Computed values

RPBE//r2SCAN+rVV10 gives the etch step *RuO + *Cl → RuOCl(g) (the Ru is an adatom, and takes Cl from the terrace) on Ru(0001) with its terrace covered by 4.0 Cl per nm² (periodic surface cell, 1.01 nm² in area) (remark: not checked against measurements; the product is barely a minimum) an energy of reaction to the adsorbed products, desorption energy not included of 0.39 eV.

DD-PBE0 on HSE06 geometries gives Ta_i in Si (charge +2, spin 3/2, about Td symmetry, nucleus: Si with 4 Si at 2.35 to 2.36 Å, 6.1 Å from the atom with the most spin, mean of 24 alike) (remark: sensitive to the k-mesh; the isotropic part lacks core polarization) an A_iso(²⁹Si) of -1.70 MHz and an anisotropic ²⁹Si hyperfine constant b (A∥ = a + 2b) of -0.33 MHz.

DD-r2SCAN predicts that F on C's site in 4H-SiC [P63mc] (on the quasi-cubic site of C, net spin 0 μB at charge +1 and 1 μB at charge 0) (remark: from an extrapolated curve; such barriers missed their lab check, and real ones can be far lower) has a classical activation energy for electron capture at charge +1, from the CC diagram of 0.00 eV, an activation barrier for capture of an electron at charge +1, Marcus model of 0.01 eV and a Marcus barrier height for hole trapping at the defect with charge 0 of 1.82 eV.

PBEsol + Landauer transport gives fcc-Al(111)/rs-TiN(111)/fcc-Al(111) with an Ti-terminated, 7-atomic-layer TiN film (listed from the bottom up, strained by up to 3.7%, close-packed rows parallel, the two leads twinned) (remark: the same calculation in r2SCAN missed its lab check on sharp joins of pure metals; an idealized interface) an areal resistance of 8.66 fΩ m², a 1 − T̄ (T̄ = mean electron transmission probability) of 92.5 % and an area-normalised Landauer conductance, G/A of 0.1068 ×10¹⁵ S/m².

LC-ωPBE-D3(BJ)/SMD//B3LYP-D4 gives the aqueous cleavage of the Si-N bond of SiF3-N(SiH3)2 (a cluster model of silicon nitride) by HO2⁻ (keeping its O-O bond) (3 further explicit waters, etchant at 1 mol/L, associative path) (remark: this method missed its lab check; the change with temperature is unreliable; ωB97M-V's Si-N barriers are far below those from measured etch rates) a per-bond log10 TST rate (rate in s⁻¹) for 1 M etchant at T = 80 °C of 1.7.

HSE06 ΔSCF on r2SCAN+rVV10 geometries gives a Cl atom (in Cl3Zr; bonded to Zr; accepting an H bond from O; one of 3 alike) of the adsorbed product of the step O-SiMe3* + ZrCl4 → O-ZrCl3* + SiMe3Cl (earlier: SiMe3(NMe2) binds at O-H and loses NMe2 as HNMe2) on low-cristobalite SiO2 (101) facet terminated by single silanols at 4.9/nm² (adsorbate coverage of 0.61 per nm²) (remark: not checked against measurements; the product may have lower forms) a Cl 2p3/2 binding energy shift relative to Cl bonded to Zr in gas-phase ZrCl4 of -1.24 eV.

DFT-LDA gives (Al, H) co-doped anatase TiO2 (1 Al_Ti + 1 H_i in 16 f.u.) (space group P1, fully optimized lattice, most stable atomic arrangement found, axes referred to ideal anatase with a ≤ b) (remark: the same calculation in PBEsol on the r2SCAN+rVV10 structure missed its lab check) an electronic dielectric constant along a of 6.61, a high-frequency dielectric constant along b of 6.53 and an optical dielectric constant along the c axis of 5.98.

PBE0-D3(BJ) gives the gas-phase reaction TiCl4 → TiCl3 + Cl an interatomic distance from titanium to the chlorine atom of the leaving ligand in the reactant of 2.163 angstrom, a total Mayer-Wiberg bond order to the leaving ligand of 1.08, a relaxed force constant of the dissociating bond of 269 N/m, a net Bader charge on the leaving group in the reactant of -0.52 e and a vertical electronic dissociation energy (unrelaxed fragments) of 406 kJ/mol.

LAK ΔSCF on r2SCAN geometries gives an O atom (neighbours Zn at 1.96 Å (which has 4 O), Zn at 2.03 Å (4 O), In at 2.05 Å (5 O), In at 2.42 Å (3 O); 3.21 Å from the defect) at an O vacancy holding one H (charge -1; as H on metal; the missing O was bonded to 1 In and 3 Zn; nearest metals Zn at 1.8 Å, Zn at 2.1 Å, In at 2.2 Å, Zn at 2.4 Å and Zn at 3.3 Å) in a-In-Zn-O (cation ratio In:Zn = 1:1) (remark: not checked against measurements; a learned potential made the glass; it may ionize in a larger cell; metals trap two of the electrons, and in HSE06 such forms are almost never as stable as charge +1; without the cell's charged background, about 0.2 eV higher per unit of positive charge) an O 1s core-level binding energy shift relative to the O average in the defect-free film of 0.13 eV.

HSE06 hybrid DFT predicts that a Si dangling bond (backed by three Si, a centre of the Pb family) near the interface of Si(001)/SiO2 interface, model 2 (1.2 Å into the Si from interface 2, total charge 0, reaction: Si-H + HF → Si-F + H2) (remark: one path at one site in one model; more than one step, with one saddle converged; not checked against measurements) has a forward reaction barrier of 1.65 eV.

r2SCAN + T-matrix and Boltzmann transport gives interstitial Zn in zinc-blende GeSi [F-43m] (ordered model, neutral, 1e20 defects/cm³) (remark: this method missed its lab check; the real, disordered material conducts heat much less well) a κ_lat(200 K) of 68.0 W/(m·K), a κ_lat(400 K) of 39.2 W/(m·K) and a κ_lat(600 K) of 29.4 W/(m·K).

r2SCAN meta-GGA gives a vacant N site near the interface of SiO2 on both polar faces of GaN (5.9 Å into the GaN from interface 2 (N-face (000-1) GaN against SiO2), site bonded to 4 Ga) (remark: one site in one model; one charge is only metastable; the same calculation in HSE06 missed its lab check) a (+2/+1) charge transition level above the VBM of GaN of -0.11 eV, a (+1/0) charge transition level above the VBM of GaN of 2.37 eV and a (0/-1) charge transition level above the VBM of GaN of 2.52 eV.

CCSD(T)//ωB97X-D3(BJ) predicts that the gas-phase dissociative electron attachment e⁻ + HMe-amd → CH3NC(CH3)NH⁻ + CH3 (parent molecule: N,N'-dimethylacetamidine) (remark: not checked against measurements) has a thermodynamic threshold energy at 0 K of 1.37 eV.

transition-state theory on optB88-vdW//r2SCAN+rVV10 predicts that the reaction Hf(NMe2)4 → Hf(NMe2)3* + NMe2* (Hf(NMe2)4 = tetrakis(dimethylamido)hafnium) at a full inhibitor layer of (dimethylamino)trimethylsilane (bound by SiMe3(NMe2) → SiC4H12N* + CH3*; 0.9 per nm²) on bare amorphous Al2O3 surface (1.11 nm² supercell, gas pressure 10 Pa) (remark: not checked against measurements; an unconfirmed saddle; one patch of a glass that a learned potential made; with estimated vibrations) has a log k (base 10, k in s⁻¹) for the surface reaction from the adsorbed state at 250 °C of -6.4.

HSE06 ΔSCF on r2SCAN geometries predicts that the (F_O + V_O) complex in tetragonal GeO2 (charge +1, atom: Ge with 4 O at 1.85 to 1.93 Å and 1 F at 2.09 Å, 1.7 Å from the defect) (remark: such values missed their lab check) has a ΔEB(Ge 2p) relative to the perfect crystal of -0.12 eV.

r2SCAN+rVV10 predicts that monolayer SnS2 on a polar monolayer of α-In2Se3-type Ga2Se3 (1×1 on 1×1 cells, the polar layer strained to fit, the polar layer's dipole towards SnS2, which lies on its fourfold side) (remark: not checked against measurements; rough, as the gap is nearly or fully closed) has a valence band edge relative to the vacuum level above the top surface (at 0.24 of the distance from Γ to M) of -5.173 eV, a wavefunction weight on layer 1 from the bottom at the valence band edge Ev of 100 %, a wavefunction weight on layer 2 from the bottom at the valence band edge Ev of 0.00 %, a CBM at M vs. vacuum (top surface) of -5.185 eV, a CBM weight on layer 1 from the bottom of 3 % and a CBM weight on layer 2 from the bottom of 97 %.

HSE06+rVV10 on r2SCAN+rVV10 geometries gives single Pd atom on suspended monolayer h-BN with a B monovacancy, 2% biaxial tension applied (as-landed position, N_sheet = 71 with PBC) a HOMO level, with the atom-side vacuum level as zero of -5.44 eV and a LUMO energy relative to the vacuum level on the atom's side of -3.81 eV.

r2SCAN with semicore states gives an O atom (bonded to 2 In and 2 Zn at 1.99 to 2.15 Å) (the lower in coupling of 2 such) in amorphous 5:1:6 indium-gallium-zinc oxide (quenched structure 2, no defects) (remark: such values missed their lab check; a learned potential made the glass) a C_Q(¹⁷O) of -2.46 MHz.

ωB97M-V/SMD//B3LYP-D4 gives the reaction of NH2OH, via its O atom, with the SiO2 cluster model Si(OH)2F-OSiH3 that breaks the Si–O bond in aqueous solution (plus 3 explicit H2O, etchant conc. 1 M, proceeding associatively on a path other than the lowest found) (remark: this method missed its lab check) an effective activation Gibbs energy at 25 °C (maximum rise above the lowest preceding minimum, reactants included) of 83.1 kJ/mol.

transition-state theory on ωB97M-V//r2SCAN+rVV10 predicts that MoO2Cl2 adsorbed on a full inhibitor layer of acetic acid (bound by AcOH + OH* → C2H3O2* + H2O; 6.7 per nm²) on a-HfO2 (6.7 OH/nm²) (1.19 nm² of surface per supercell) (remark: not checked against measurements; one patch of a glass that a learned potential made; with estimated vibrations) has an Arrhenius activation energy for molecular desorption (400 °C) of 1.05 eV, a lg(k_des/s⁻¹), molecular desorption, T = 250 °C of 7.8, a lg(k_des/s⁻¹), molecular desorption, T = 400 °C of 10.1 and a lg(k_des/s⁻¹), molecular desorption, T = 550 °C of 11.5.

r2SCAN+rVV10 gives GeCl4 on clean anatase TiO2(101) (associative (non-dissociative) adsorption at 0.86 nm⁻²) (remark: at best metastable, as a reacted form is lower in r2SCAN+rVV10) a shortest Cl(adsorbate)-Ti(surface) bond length of 2.97 angstrom and a largest Δr(Ge–Cl) upon adsorption of 0.022 angstrom.

GGA-PBEsol predicts that adsorbed atomic Se on the (111) surface of Cu [Fm-3m] (unreconstructed, with the A step (close-packed, with a square microfacet), on the vicinal (557) surface with terraces 12.4 Å wide, one Se per 7.6 Å of step, with Se at the step, in an hcp hollow, bonded to 2 Cu of the step's edge and 1 Cu of the terrace) has a height relative to the unrelaxed step edge of 1.71 angstrom, an in-plane offset Δx from the unrelaxed step edge in the step-down direction of -0.67 angstrom and a minimum Se-Cu distance of 2.31 angstrom.

DD-r2SCAN predicts that the (O_N + V_N) complex in AlN (global-minimum configuration found for each charge state) (remark: not checked against measurements) has a relaxation volume in charge state -1 with the Fermi level at the valence band maximum of 1.9 Å^3, an Ω_rel for q = -1 with EF at the conduction-band minimum of -5.1 Å^3, a linear strain dependence of the formation energy under in-plane biaxial tension on (001), defect charge -1, Fermi level pinned at the valence band edge of 2 meV/%, a strain derivative of the defect formation energy for uniaxial stress along [100] (tensile strain positive), charge state -1, EF at the VBM, minimum over defect orientations of -40 meV/% and a strain coefficient of the formation energy (tension positive) for uniaxial loading along [100] with free lateral relaxation, most positive over orientations, charge -1, Fermi level at EV of 21 meV/%.

r2SCAN ΔSCF on HSE06 geometries gives an Al atom (bonded to 3 O at 1.84 to 1.86 Å and 1 Zr at 3.18 Å; 1.6 Å from the defect's centre; 0.2 Å into the amorphous ZrO2 from the interface) at an O vacancy (charge 0; 1.7 Å into the amorphous ZrO2 from the interface) in a stack of bilayer of a-ZrO2 on top of a-Al2O3 (remark: atoms' shifts narrowly missed their lab check; one small model of the interface; the frozen core made Al's shifts 12% off in test molecules) an Al 2p CLS vs. the same atom with the defect absent of -1.24 eV.

scalar-relativistic Hartree-Fock predicts that a neutral Na atom interacting with a neutral La atom in vacuum (lowest potential curve found, separated-atom asymptote set to zero) (remark: not checked against measurements) has an interaction energy ΔE_int at 0.5 Å of 1156.8 eV, an interaction energy ΔE_int at 0.6 Å of 685.0 eV, an interaction energy ΔE_int at 0.7 Å of 418.2 eV, an interaction energy ΔE_int at 0.8 Å of 257.1 eV, an interaction energy ΔE_int at 0.9 Å of 163.5 eV and an interaction energy ΔE_int at 1 Å of 109.0 eV.

ωB97M-V//ωB97X-D3(BJ) predicts that the gas-phase dissociative ionization e⁻ + As(SH)2 → As(SH)⁺ + SH + 2 e⁻ (remark: not checked against measurements) has a thermodynamic threshold energy at 0 K of 10.66 eV.

transition-state theory on r2SCAN+rVV10 gives a single Rh adatom supported on a MoS2 monolayer sheet (remark: this method missed its lab check on barriers) a site-to-site jump frequency per path along the easiest direction at 25 °C of 0.47 s⁻¹, a site-to-site jump frequency per path along the easiest direction at 100 °C of 200 s⁻¹, a site-to-site jump frequency per path along the easiest direction at 250 °C of 190000 s⁻¹ and a site-to-site jump frequency per path along the easiest direction at 400 °C of 8.9e+06 s⁻¹.

DFT-LDA gives Ce-doped polar orthorhombic Hf0.5Zr0.5O2 (Pca2₁) with Ce on 6.25% of cation sites ((001) film, εxx = εyy = -2%, single SQS cell (Hf15Zr15Ce2O64)) (remark: not checked against measurements) a mean static k value at fixed strain of 22.8, an out-of-plane static relative permittivity of the film, strain-clamped of 24.5, an average ion-clamped dielectric constant ε∞ of 5.50, a clamped static relative permittivity along a (long axis) of 19.8, a static dielectric constant along b at fixed strain of 24.1 and a static dielectric tensor component ε33 at fixed strain, with 3 along the polar axis c of 24.5.

B3LYP-D4/C-PCM with 12 explicit outer waters predicts that the [BF2(OH)2]⁻ anion in water (tetrahedral geometry, singlet state) has an average bond distance r(B–F) of 1.450 angstrom, a mean B–O(hydroxo) distance of 1.444 angstrom, a number of solute–outer water hydrogen bonds with the solute as donor of 2 and a nHB accepted from outer-shell waters of 5.

scalar-relativistic LDA gives an isolated pair of neutral Ar and Ru atoms (lowest electronic state found, head-on collision, by centre-of-mass energy) (remark: not checked against measurements) a turning-point distance for a collision energy of 1 eV of 1.951 angstrom, a turning-point distance for a collision energy of 3 eV of 1.778 angstrom, a turning-point distance for a collision energy of 10 eV of 1.542 angstrom, a turning-point distance for a collision energy of 30 eV of 1.293 angstrom, a turning-point distance for a collision energy of 100 eV of 1.022 angstrom and a turning-point distance for a collision energy of 300 eV of 0.798 angstrom.

binary-encounter-Bethe (BEB) theory on Hartree-Fock orbitals with an ωB97M-V threshold predicts that gaseous NbO2 (name: niobium dioxide) (remark: not checked against measurements; Hartree-Fock's electronic state may differ from DFT's) has a total cross section for ionization by electron impact at 8 eV of 0.0204 Å², a total cross section for ionization by electron impact at 10 eV of 0.299 Å², a total cross section for ionization by electron impact at 12 eV of 0.557 Å², a total cross section for ionization by electron impact at 15 eV of 1.29 Å², a total cross section for ionization by electron impact at 20 eV of 2.92 Å² and a total cross section for ionization by electron impact at 30 eV of 4.99 Å².

scalar-relativistic r2SCAN gives a neutral Pd atom interacting with a neutral Ta atom in vacuum (spin-polarized (unrestricted), lowest state found) a ⟨S²⟩ at 1.5 Å of 3.77, a ⟨S²⟩ at 1.6 Å of 3.78, a ⟨S²⟩ at 1.8 Å of 3.79, a ⟨S²⟩ at 2 Å of 3.79 and a ⟨S²⟩ at 2.2 Å of 3.78.